Computed values

Crystal & Space group & Case & Theory & Remark & Maximum zone-center phonon frequency (no LO-TO splitting) [cm^-1] \\
\hline
Hf1 Pt1 S4 & #164 & +2% biaxial strain in the (0001) plane & HSE06+D3 & without LO-TO splitting & 346 \\
In1 Se1 Y2 & #166 & - & PET-MAD-S 1.6 (machine-learned potential) & without LO-TO splitting & 201 \\
TiSn2O6 & P-31m & on the lattice of ZrSn2O6 & vdW-DF3-opt1 & without LO-TO splitting & 611 \\
Ni1 Ru3 & #25 & - & GGA-PBEsol & without LO-TO splitting & 264 \\
calcium monophosphide (CaP) & #187 & - & r²SCAN & without LO-TO splitting & 332 \\
stannite Cu$_2$CdSiTe$_4$ & - & -3% uniaxial strain along [100] & GGA-PBEsol & without LO-TO splitting & 352 \\
C3 Ir2 N1 Pb4 Pt2 & #69 & - & PET-OMat-S (machine-learned potential) & without LO-TO splitting & 910 \\
LaZrCo2Si2 & P-3m1 & -3% biaxial strain in the (0001) plane, other dimensions held & r²SCAN & without LO-TO splitting & 366 \\